Task: estimate the PBEsol ΔSCF on r2SCAN+rVV10 geometries result for an F atom (bonded to Hf) of intact adsorbed HfF4 on hydroxylated anatase TiO2(001), with 4.7 terminal OH per nm² (coverage 0.78 per nm²) (remark: not checked against measurements; the real surface's full reconstruction is left out).
Answer: ΔBE(F 1s) vs. F bonded to Hf in HfF4(g) -2.93 eV

Q: What does r2SCAN ΔSCF on r2SCAN+rVV10 geometries give for an F atom (in C4F5; bonded to C; F-C 1.31 Å; one of 2 alike) of reacted hexafluorobutadiene (split into F (on Hf) and C4F5 (on O)) on hydroxylated monoclinic HfO2(-111), with 2.3 terminal OH, 2.3 bridging OH and 2.3 H2O per nm² (coverage 0.76 per nm²) (remark: not checked against measurements; other products may be lower)?
A: The core-level F 1s binding-energy shift relative to F bonded to C in gaseous C4F6, F-C 1.31 Å is -1.78 eV, the initial-state part of the F 1s shift (relative to F bonded to C in gaseous C4F6, F-C 1.31 Å) is -0.88 eV and the final-state (screening) part of the F 1s shift (relative to F bonded to C in gaseous C4F6, F-C 1.31 Å) is -0.90 eV.